Relaxed structures from a DFT study of interstitial O near the interface of SiO2 on 4H-SiC(1-100)

They can include metastable forms and reference structures, such as a clean host or a free molecule. Learned potentials proposed many of the starting structures, and made any amorphous part.

A periodic cell (C80H4O70Si112, charge -1, net moment 1 μB), relaxed in r2SCAN:
266
Lattice="12.3112 0 0 0 10.0772 0 -0.1149 0.7693 25.09" pbc="T T T"
C 4.598 7.19 0.134
Si 7.623 5.162 0.175
Si 4.527 5.276 0.163
C 7.759 7.068 0.184
C 1.487 7.182 0.224
H 3.011 10.029 0.152
Si 10.75 5.139 0.338
Si 1.476 5.292 0.306
C 10.744 7.031 0.35
C 6.073 4.572 1.033
Si 6.156 7.769 1.035
Si 6.092 2.687 1.122
Si 3.023 2.783 1.118
C 9.154 4.534 1.109
Si 3.051 7.764 1.121
C 6.158 9.651 1.139
Si 12.292 2.649 1.154
Si 9.182 2.69 1.212
C 12.3 4.535 1.165
C 3.032 4.677 1.173
Si 9.217 7.753 1.177
Si 12.278 7.757 1.176
C 3.031 9.632 1.176
C 9.189 9.648 1.162
C 12.231 9.636 1.181
Si 1.493 0.194 2.037
Si 4.58 0.203 2.003
C 1.524 2.088 2.026
C 4.547 2.104 1.99
C 7.63 2.072 2.043
Si 7.656 0.179 2.075
Si 10.719 0.182 2.085
C 10.74 2.077 2.062
C 6.141 7.113 2.819
Si 6.11 5.214 2.861
Si 9.18 5.206 2.902
Si 12.281 5.202 2.945
Si 3.044 5.256 2.942
C 3.05 7.143 2.905
C 9.216 7.103 2.914
C 12.285 7.102 2.932
Si 1.509 2.709 3.817
Si 4.567 2.721 3.79
Si 7.645 2.698 3.804
Si 10.736 2.703 3.831
C 1.51 4.599 3.835
C 4.583 4.609 3.794
C 7.645 4.565 3.764
C 10.727 4.588 3.807
Si 1.511 7.749 3.821
Si 7.663 7.711 3.776
Si 10.742 7.723 3.837
Si 4.605 7.755 3.78
C 1.49 9.638 3.815
C 4.576 9.646 3.772
C 7.649 9.615 3.832
C 10.732 9.616 3.838
Si 3.04 0.188 4.694
Si 6.089 0.212 4.685
Si 9.187 0.186 4.696
Si 12.269 0.184 4.724
C 3.042 2.087 4.697
C 6.106 2.099 4.669
C 9.19 2.079 4.702
C 12.276 2.083 4.71
C 7.67 7.03 5.475
Si 1.507 5.235 5.614
Si 4.598 5.249 5.579
Si 7.658 5.192 5.551
Si 10.734 5.227 5.596
C 1.514 7.127 5.603
C 4.612 7.14 5.565
C 10.747 7.111 5.604
C 6.018 9.728 6.422
Si 3.039 2.722 6.473
Si 6.122 2.702 6.457
Si 9.2 2.695 6.496
Si 12.274 2.712 6.489
C 3.054 4.61 6.489
C 6.121 4.586 6.455
C 9.208 4.579 6.478
C 12.271 4.599 6.497
Si 3.073 7.749 6.473
Si 9.158 7.711 6.516
Si 12.274 7.738 6.501
Si 6.213 7.803 6.467
C 3.019 9.639 6.476
C 12.278 9.63 6.501
C 9.303 9.699 6.454
C 4.573 2.104 7.337
O 7.754 8.472 7.311
Si 4.55 10.292 7.346
C 1.495 2.086 7.363
C 7.657 2.084 7.359
C 10.754 2.093 7.411
Si 7.616 10.233 7.404
Si 1.499 10.265 7.378
Si 10.773 10.277 7.429
Si 6.136 5.221 8.228
Si -0.039 5.228 8.287
Si 3.065 5.236 8.28
Si 9.237 5.199 8.279
C 9.309 7.04 8.319
C -0.011 7.121 8.292
C 3.071 7.129 8.268
C 6.118 7.091 8.261
Si 1.493 2.702 9.136
Si 4.592 2.721 9.089
Si 7.668 2.708 9.129
C 7.666 4.593 9.105
Si 4.63 7.747 9.143
Si 7.722 7.806 9.089
C 4.601 9.634 9.127
Si 10.767 2.714 9.205
C 1.502 4.593 9.155
C 4.612 4.603 9.172
C 10.757 4.585 9.228
Si 1.529 7.749 9.153
Si 10.761 7.731 9.202
C 1.506 9.635 9.164
C 10.757 9.636 9.201
C 7.68 9.729 9.272
C 3.055 2.054 9.926
C 6.101 2.096 9.976
C 9.213 2.103 10.042
Si 3.067 10.234 10.016
Si 6.123 10.295 10.041
C -0.001 2.094 10.125
Si -0.017 10.27 10.099
Si 9.221 10.304 10.091
Si 7.66 5.262 10.843
Si 1.496 5.243 10.921
C 1.531 7.134 10.939
C 4.672 7.127 10.937
C 7.695 7.154 10.934
Si 4.66 5.235 10.981
Si 10.731 5.263 11.028
C 10.734 7.155 11.021
Si 3.044 2.707 11.621
Si 6.073 2.695 11.723
Si 9.218 2.703 11.808
C 3.045 4.596 11.753
C 9.13 4.577 11.787
Si 3.121 7.706 11.783
Si -0.015 7.769 11.828
Si 6.192 7.812 11.83
C 3.077 9.577 11.809
C 6.128 9.688 11.805
Si -0.005 2.76 11.938
C 6.216 4.568 11.866
C -0.03 4.655 11.939
Si 9.182 7.824 11.881
C -0.012 9.632 11.902
C 9.237 9.706 11.876
C 4.522 2.1 12.606
C 7.61 2.129 12.645
C 1.62 2.057 12.663
C 10.745 2.099 12.734
Si 1.573 10.231 12.696
Si 4.588 10.283 12.681
Si 7.652 10.338 12.696
Si 10.769 10.301 12.811
O 8.707 4.961 13.162
O 3.287 6.933 13.243
O -0.039 7.113 13.336
Si 7.161 4.468 13.523
Si 3 5.34 13.457
O 6.392 7.497 13.47
O 8.988 7.572 13.525
Si 0.099 5.511 13.62
H 10.68 2.494 13.758
O 7.313 2.855 13.898
O 2.129 2.526 13.968
Si 3.773 2.782 14.133
H 4.591 9.84 14.092
O 1.576 5.244 14.212
O 1.716 9.732 14.235
O 7.615 9.726 14.216
O 4.013 4.41 14.341
Si 7.663 8.093 14.34
O 10.84 9.843 14.391
O 11.39 5.093 14.805
O 6.658 5.133 14.877
O 4.207 2.082 15.502
O 2.802 7.754 15.742
Si 1.763 9.007 15.67
O 7.655 7.803 15.938
Si 11.195 9.41 15.91
O 0.245 8.52 15.986
Si 11.335 4.684 16.364
Si 6.113 5.169 16.389
O 11.024 3.094 16.453
O 5.082 6.42 16.468
O 9.963 8.667 16.616
O 11.515 0.608 16.836
Si 3.993 7.538 16.832
O 2.283 10.105 16.761
Si 4.199 2.847 16.925
O 5.487 3.795 16.974
O 2.955 3.868 17.095
O 0.446 4.933 17.142
O 10.122 5.451 17.089
O 4.629 9.037 17.108
Si 8.508 8.345 17.241
O 7.417 5.272 17.294
Si 11.699 2.038 17.477
O 0.939 2.426 17.719
Si 3.589 10.159 17.73
Si 1.532 3.932 17.835
O 4.172 1.583 17.949
Si 8.803 5.535 18.023
O 7.773 9.635 17.958
O 3.247 7.111 18.213
O 8.683 7.144 18.357
O 11.03 2.168 18.937
O 8.908 4.364 19.161
O 3.185 9.6 19.201
O 1.808 4.338 19.373
Si 8.02 10.203 19.491
Si 3.335 8.017 19.556
O 9.598 9.802 19.604
O 7.89 1.787 19.774
O 4.823 7.775 20.13
Si 8.561 3.245 20.318
O 11.701 8.162 20.323
Si 11.28 2.164 20.538
O 2.09 7.598 20.471
O 7.018 9.316 20.467
Si 10.678 9.375 20.727
Si 1.203 4.343 20.871
O 0.197 3.086 21.021
O 11.544 10.718 21.033
O 9.899 2.78 21.112
O 0.382 5.739 21.052
Si 0.61 7.346 21.061
Si 6.112 8.065 21.059
O 6.935 6.672 21.221
O 7.773 4.174 21.428
O 2.437 4.147 21.934
O 9.677 8.969 21.919
Si 7.799 5.645 22.15
O 9.243 6.42 22.325
O 5.483 8.333 22.516
O 0.609 7.906 22.561
Si 9.379 7.886 23.05
O 2.928 8.964 23.093
Si 2.738 4.508 23.486
Si 1.4 8.793 23.638
Si 4.464 8.925 23.602
O 4.09 5.416 23.739
O 7.31 5.468 23.696
O 0.764 10.308 23.672
O 4.961 10.491 23.714
O 7.641 0.897 23.842
O 10.49 0.866 23.874
O 1.452 5.425 23.891
O 8 8.234 23.877
H 10.701 5.491 24.017
O 10.659 8.119 24.02
Si 6.164 1.113 24.541
Si 11.977 1.036 24.558
Si 9.065 1.201 24.589
O 2.848 3.26 24.556
O 5.948 2.723 24.727
O -0.099 2.656 24.758
O 9.081 2.823 24.796

A periodic cell (C80H4O70Si112, net moment 2 μB), relaxed in r2SCAN:
266
Lattice="12.3112 0 0 0 10.0772 0 -0.1149 0.7693 25.09" pbc="T T T"
C 4.605 7.185 0.133
Si 7.63 5.159 0.168
Si 4.533 5.272 0.157
C 7.767 7.064 0.181
C 1.494 7.178 0.222
H 3.029 10.026 0.156
Si 10.759 5.136 0.33
Si 1.485 5.288 0.3
C 10.751 7.028 0.348
C 6.08 4.567 1.032
Si 6.163 7.764 1.027
Si 12.302 2.648 1.15
Si 6.101 2.684 1.117
Si 3.031 2.78 1.112
C 9.161 4.533 1.106
Si 3.059 7.758 1.114
C 6.171 9.647 1.138
Si 9.192 2.689 1.206
C -0.004 4.533 1.164
C 3.04 4.673 1.172
Si 9.224 7.75 1.171
Si 12.287 7.755 1.169
C 3.043 9.627 1.18
C 9.203 9.645 1.157
C 12.242 9.634 1.18
Si 1.503 0.192 2.033
Si 4.595 0.199 1.997
C 1.534 2.085 2.025
C 4.557 2.097 1.99
C 7.64 2.069 2.042
Si 7.673 0.177 2.063
Si 10.73 0.182 2.08
C 10.749 2.077 2.061
C 6.145 7.107 2.818
Si 3.049 5.249 2.936
Si 6.114 5.206 2.853
Si 9.188 5.202 2.893
Si 12.287 5.2 2.938
C 3.054 7.136 2.903
C 9.221 7.1 2.914
C 12.29 7.101 2.93
Si 1.517 2.707 3.811
Si 4.574 2.71 3.785
Si 7.659 2.695 3.799
Si 10.747 2.704 3.825
C 1.516 4.596 3.834
C 4.589 4.597 3.792
C 7.649 4.563 3.761
C 10.732 4.589 3.806
Si 1.516 7.746 3.815
Si 4.606 7.744 3.767
Si 7.667 7.706 3.765
Si 10.749 7.725 3.828
C 1.504 9.635 3.816
C 4.593 9.636 3.779
C 7.677 9.609 3.825
C 10.744 9.617 3.838
Si 6.129 0.2 4.648
Si 3.053 0.185 4.693
Si 9.211 0.193 4.707
Si 12.283 0.186 4.719
C 3.05 2.082 4.697
C 6.12 2.084 4.671
C 9.201 2.083 4.703
C 12.284 2.083 4.709
Si 7.663 5.184 5.542
C 7.667 7.028 5.478
Si 1.506 5.231 5.61
Si 4.59 5.225 5.573
Si 10.735 5.231 5.589
C 1.509 7.125 5.602
C 4.593 7.118 5.557
C 10.739 7.118 5.603
Si 6.166 7.727 6.442
C 6.016 9.709 6.408
Si 3.042 2.712 6.47
Si 6.127 2.694 6.455
Si 9.211 2.703 6.49
Si 12.278 2.716 6.484
C 3.053 4.601 6.492
C 6.122 4.577 6.452
C 9.205 4.588 6.474
C 12.269 4.603 6.495
Si 3.06 7.74 6.474
Si 9.156 7.745 6.478
Si 12.271 7.743 6.496
C -0.022 9.633 6.498
C 3.038 9.632 6.478
C 9.291 9.688 6.47
C 4.583 2.088 7.339
O 7.541 8.499 7.301
C 1.498 2.086 7.363
C 7.666 2.088 7.363
C 10.757 2.102 7.408
Si 1.505 10.268 7.382
Si 4.55 10.279 7.384
Si 7.689 10.26 7.433
Si 10.78 10.287 7.417
Si 6.128 5.194 8.23
Si 3.054 5.231 8.28
Si 9.212 5.224 8.262
Si 12.263 5.237 8.281
C -0.035 7.13 8.289
C 3.055 7.127 8.269
C 6.085 7.062 8.28
C 9.242 7.102 8.288
Si 1.489 2.708 9.136
Si 4.591 2.714 9.095
Si 7.67 2.713 9.139
C 7.66 4.597 9.106
Si 7.676 7.807 9.14
C 4.605 9.629 9.143
Si 10.76 2.731 9.2
C 1.491 4.599 9.153
C 4.601 4.597 9.175
C 10.736 4.615 9.217
Si 4.601 7.745 9.157
Si 1.511 7.754 9.157
Si 10.738 7.76 9.196
C 1.506 9.64 9.165
C 10.759 9.653 9.196
C 7.701 9.728 9.28
C 3.051 2.057 9.928
C 6.104 2.097 9.981
C 9.214 2.112 10.046
Si 3.06 10.238 10.028
Si 6.13 10.299 10.05
C -0.008 2.11 10.122
Si -0.018 10.283 10.102
Si 9.236 10.315 10.109
Si 1.486 5.249 10.923
Si 7.649 5.261 10.851
C 1.519 7.14 10.939
C 4.663 7.128 10.941
C 7.683 7.156 10.946
Si 4.651 5.234 10.989
Si 10.72 5.275 11.026
C 10.716 7.167 11.007
Si 3.038 2.713 11.626
Si 6.068 2.697 11.733
Si 9.216 2.711 11.818
C 3.036 4.601 11.753
C 9.122 4.584 11.789
Si 3.107 7.712 11.789
Si -0.028 7.779 11.825
Si 6.179 7.816 11.848
C 3.074 9.582 11.813
C 6.129 9.691 11.807
Si -0.011 2.77 11.941
C 6.209 4.57 11.869
C -0.042 4.664 11.934
Si 9.176 7.835 11.892
C -0.016 9.642 11.9
C 9.237 9.714 11.885
C 4.516 2.104 12.608
C 1.614 2.063 12.664
C 7.607 2.134 12.651
C 10.742 2.107 12.739
Si 1.568 10.236 12.706
Si 4.585 10.29 12.687
Si 7.652 10.344 12.708
Si 10.771 10.309 12.825
O 8.699 4.97 13.16
O 3.28 6.938 13.241
O 12.245 7.118 13.327
Si 7.156 4.473 13.535
Si 2.99 5.346 13.462
O 6.382 7.502 13.478
O 8.976 7.575 13.527
Si 0.082 5.518 13.623
H 10.681 2.504 13.763
O 7.309 2.86 13.901
O 2.123 2.535 13.966
Si 3.767 2.788 14.142
H 4.596 9.841 14.095
O 1.563 5.256 14.205
O 1.717 9.731 14.237
O 7.609 9.727 14.221
O 4.006 4.416 14.338
Si 7.656 8.095 14.355
O 10.841 9.845 14.395
O 11.378 5.091 14.802
O 6.652 5.141 14.882
O 4.205 2.084 15.502
O 2.803 7.753 15.741
Si 1.763 9.006 15.678
O 7.65 7.802 15.946
Si 11.194 9.408 15.918
O 0.243 8.517 15.982
Si 11.33 4.681 16.367
Si 6.111 5.171 16.401
O 11.022 3.091 16.451
O 5.08 6.421 16.472
O 9.958 8.662 16.611
O 11.515 0.606 16.839
Si 3.99 7.539 16.838
O 2.281 10.106 16.764
Si 4.198 2.847 16.932
O 5.487 3.793 16.972
O 2.954 3.869 17.09
O 0.445 4.933 17.132
O 10.119 5.45 17.089
O 4.626 9.038 17.11
O 7.418 5.272 17.297
Si 8.508 8.344 17.25
Si 11.698 2.038 17.479
O 0.939 2.427 17.714
Si 3.587 10.159 17.738
Si 1.531 3.933 17.832
O 4.169 1.583 17.952
Si 8.804 5.533 18.029
O 7.773 9.635 17.959
O 3.241 7.112 18.216
O 8.684 7.143 18.363
O 11.032 2.167 18.938
O 8.911 4.362 19.165
O 3.182 9.598 19.207
O 1.806 4.34 19.369
Si 8.024 10.203 19.492
Si 3.335 8.016 19.561
O 9.601 9.798 19.602
O 7.894 1.784 19.776
O 4.826 7.774 20.129
Si 8.566 3.24 20.32
O 11.704 8.157 20.324
Si 11.283 2.161 20.539
O 2.095 7.595 20.481
O 7.024 9.313 20.468
Si 10.682 9.373 20.723
Si 1.205 4.339 20.867
O 0.203 3.08 21.023
O 11.548 10.715 21.034
O 9.904 2.777 21.116
O 0.384 5.734 21.057
Si 0.612 7.34 21.061
Si 6.118 8.062 21.053
O 6.941 6.668 21.218
O 7.777 4.168 21.432
O 2.443 4.142 21.929
O 9.681 8.969 21.919
Si 7.802 5.64 22.146
O 9.246 6.415 22.332
O 5.493 8.326 22.516
O 0.608 7.9 22.565
Si 9.382 7.884 23.045
O 2.935 8.957 23.092
Si 2.745 4.501 23.477
Si 1.406 8.789 23.631
Si 4.472 8.919 23.594
O 4.097 5.41 23.738
O 7.31 5.464 23.694
O 0.778 10.306 23.674
O 4.966 10.485 23.717
O 7.65 0.893 23.84
O 10.502 0.864 23.871
O 1.46 5.417 23.891
O 8.004 8.235 23.879
H 10.71 5.484 24.012
O 10.659 8.12 24.022
Si 6.173 1.109 24.533
Si 11.989 1.036 24.552
Si 9.076 1.199 24.58
O 2.858 3.255 24.555
O 5.957 2.718 24.727
O -0.088 2.655 24.758
O 9.089 2.821 24.794

A periodic cell (C80H4O70Si112, charge -1, net moment 1 μB), relaxed in r2SCAN:
266
Lattice="12.3112 0 0 0 10.0772 0 -0.1149 0.7693 25.09" pbc="T T T"
Si 4.514 5.268 0.148
C 4.573 7.182 0.097
Si 7.616 5.152 0.173
C 7.748 7.06 0.172
C 1.474 7.177 0.216
H 3.025 10.032 0.166
Si 1.464 5.285 0.304
Si 10.738 5.132 0.351
C 10.733 7.024 0.366
C 6.059 4.557 1.02
Si 6.128 7.76 0.989
Si 6.085 2.674 1.121
Si 3.015 2.775 1.121
C 9.14 4.525 1.12
Si 3.04 7.756 1.109
C 6.151 9.641 1.137
Si 12.284 2.645 1.163
Si 9.175 2.682 1.223
C 12.291 4.53 1.172
C 3.023 4.67 1.169
Si 9.2 7.74 1.192
Si 12.271 7.754 1.182
C 3.032 9.625 1.186
C 9.185 9.637 1.176
C 12.223 9.633 1.192
Si 1.491 0.188 2.043
Si 4.584 0.192 2.015
C 1.519 2.083 2.032
C 4.542 2.092 1.996
Si 7.651 0.165 2.083
Si 10.712 0.175 2.107
C 7.619 2.058 2.05
C 10.733 2.074 2.075
C 6.082 7.099 2.741
Si 6.087 5.202 2.838
Si 3.031 5.248 2.938
Si 9.164 5.201 2.916
C 3.035 7.135 2.895
C 9.179 7.092 2.94
C 12.279 7.104 2.933
Si 12.271 5.207 2.951
Si 7.564 7.709 3.711
Si 1.505 2.71 3.822
Si 4.564 2.701 3.797
Si 7.64 2.678 3.812
Si 10.731 2.709 3.84
C 7.617 4.549 3.759
C 1.503 4.601 3.841
C 4.572 4.594 3.793
C 10.717 4.597 3.818
Si 1.508 7.747 3.825
Si 4.586 7.74 3.757
C 1.498 9.636 3.82
C 4.588 9.63 3.797
C 7.653 9.598 3.843
Si 10.742 7.724 3.863
C 10.73 9.618 3.866
Si 3.046 0.181 4.703
Si 6.121 0.171 4.707
Si 12.284 0.193 4.735
C 3.039 2.079 4.703
C 6.102 2.064 4.69
C 9.189 2.081 4.713
C 12.275 2.092 4.717
Si 9.195 0.173 4.754
C 7.314 6.989 5.407
Si 7.562 5.146 5.542
O 8.65 7.416 5.532
Si 1.507 5.243 5.62
Si 4.569 5.219 5.579
Si 10.753 5.267 5.603
C 1.569 7.131 5.608
C 4.568 7.114 5.555
C 10.967 7.122 5.614
Si -0.026 2.729 6.497
Si 3.044 2.708 6.48
Si 6.108 2.68 6.469
Si 9.209 2.73 6.491
C 6.072 4.544 6.473
C 3.046 4.595 6.5
C 9.174 4.649 6.458
C 12.277 4.608 6.507
Si 3.074 7.746 6.481
Si 0.066 7.781 6.537
Si 6.055 7.759 6.483
C 3.067 9.635 6.486
C 6.144 9.638 6.489
C 0.019 9.671 6.509
C 9.265 9.75 6.548
Si 9.658 7.935 6.7
C 4.581 2.068 7.344
C 1.509 2.098 7.375
C 7.661 2.098 7.362
C 10.767 2.136 7.412
Si 1.536 10.286 7.385
Si 4.601 10.259 7.367
Si 7.697 10.279 7.377
Si 10.801 10.298 7.427
Si 6.127 5.226 8.23
C 6.157 7.123 8.248
Si -0.031 5.246 8.29
Si 3.064 5.233 8.286
Si 9.213 5.261 8.255
C 0.018 7.13 8.318
C 3.086 7.128 8.278
C 9.247 7.136 8.327
Si 1.504 2.716 9.142
Si 4.603 2.712 9.09
Si 7.672 2.726 9.125
C 7.663 4.612 9.099
Si 7.699 7.766 9.146
C 4.614 9.623 9.139
Si 10.767 2.746 9.193
C 1.506 4.602 9.165
C 4.617 4.602 9.176
C 10.737 4.633 9.216
Si 4.641 7.74 9.154
Si 1.547 7.758 9.176
Si 10.779 7.793 9.184
C 1.525 9.648 9.175
C 7.699 9.651 9.156
C 10.788 9.682 9.215
C 3.068 2.059 9.932
C 6.122 2.083 9.971
C 9.207 2.105 10.029
Si 3.081 10.239 10.026
Si 6.148 10.276 10.004
C 0.003 2.125 10.126
Si -0.001 10.299 10.109
Si 9.239 10.298 10.06
Si 7.662 5.256 10.843
Si 1.502 5.254 10.928
C 4.681 7.125 10.945
C 7.698 7.153 10.943
Si 4.662 5.232 10.988
Si 10.733 5.289 11.022
C 1.546 7.144 10.959
C 10.744 7.178 11.017
Si 3.052 2.714 11.625
Si 6.084 2.69 11.719
Si 9.224 2.707 11.798
C 3.051 4.6 11.761
C 9.136 4.584 11.781
Si 3.133 7.71 11.797
Si -0.006 7.784 11.832
Si 6.194 7.815 11.837
C 3.095 9.582 11.817
C 6.156 9.689 11.776
Si 0.001 2.776 11.937
C 6.223 4.564 11.864
C -0.03 4.671 11.939
Si 9.199 7.835 11.879
C 0.005 9.646 11.907
C 9.236 9.712 11.853
C 4.534 2.104 12.606
C 7.62 2.132 12.642
C 1.627 2.067 12.664
C 10.748 2.107 12.726
Si 1.587 10.241 12.703
Si 4.613 10.29 12.666
Si 7.666 10.342 12.685
Si 10.777 10.31 12.797
O 8.71 4.962 13.157
O 3.308 6.934 13.254
O -0.036 7.127 13.342
Si 7.167 4.463 13.524
Si 3.008 5.343 13.465
O 6.397 7.503 13.471
O 8.992 7.577 13.518
Si 0.101 5.524 13.621
H 10.675 2.498 13.751
O 7.323 2.852 13.897
O 2.14 2.535 13.969
Si 3.784 2.783 14.136
H 4.651 9.839 14.074
O 1.58 5.253 14.212
O 7.623 9.732 14.205
O 1.736 9.75 14.244
O 4.02 4.411 14.347
Si 7.671 8.1 14.337
O 10.829 9.845 14.376
O 11.393 5.104 14.805
O 6.659 5.131 14.874
O 4.216 2.079 15.502
O 2.802 7.759 15.74
Si 1.766 9.014 15.673
O 7.66 7.809 15.933
Si 11.193 9.415 15.895
O 0.244 8.527 15.973
Si 11.338 4.691 16.364
Si 6.113 5.17 16.387
O 11.023 3.103 16.45
O 5.081 6.421 16.464
O 9.965 8.672 16.609
O 11.516 0.617 16.813
Si 3.991 7.538 16.83
O 2.281 10.104 16.775
Si 4.202 2.844 16.927
O 5.488 3.796 16.975
O 2.955 3.862 17.091
O 0.45 4.937 17.14
O 10.125 5.458 17.089
O 4.63 9.036 17.108
Si 8.512 8.349 17.238
O 7.418 5.277 17.288
Si 11.695 2.041 17.47
O 0.934 2.429 17.719
Si 3.592 10.157 17.738
Si 1.534 3.932 17.834
O 4.175 1.582 17.952
Si 8.804 5.538 18.021
O 7.776 9.639 17.951
O 3.238 7.11 18.207
O 8.684 7.148 18.353
O 11.021 2.155 18.927
O 8.907 4.363 19.155
O 3.193 9.595 19.209
O 1.814 4.338 19.371
Si 8.019 10.202 19.487
Si 3.337 8.009 19.554
O 9.595 9.796 19.605
O 7.887 1.785 19.767
O 4.83 7.755 20.11
Si 8.559 3.243 20.313
O 11.704 8.158 20.308
Si 11.275 2.157 20.528
O 2.094 7.59 20.472
O 7.015 9.312 20.457
Si 10.68 9.367 20.723
Si 1.2 4.338 20.866
O 0.193 3.081 21.003
O 0.38 5.735 21.046
Si 6.111 8.06 21.048
O 11.543 10.713 21.027
O 9.897 2.776 21.104
Si 0.608 7.342 21.055
O 6.938 6.671 21.223
O 7.771 4.171 21.421
O 2.425 4.132 21.934
O 9.688 8.956 21.919
Si 7.801 5.64 22.149
O 9.247 6.41 22.322
O 5.464 8.338 22.494
O 0.593 7.906 22.553
Si 9.381 7.875 23.051
O 2.905 8.978 23.071
Si 2.724 4.493 23.486
Si 1.383 8.793 23.632
Si 4.442 8.925 23.578
O 4.078 5.399 23.729
O 7.311 5.456 23.692
O 0.748 10.307 23.677
O 4.952 10.486 23.709
O 7.635 0.884 23.85
O 10.48 0.859 23.882
O 1.439 5.412 23.891
O 7.995 8.218 23.866
H 10.685 5.486 24.029
O 10.649 8.113 24.035
Si 6.155 1.105 24.541
Si 11.965 1.033 24.57
Si 9.057 1.19 24.602
O 2.839 3.248 24.56
O 5.941 2.715 24.725
O -0.109 2.653 24.766
O 9.07 2.813 24.808
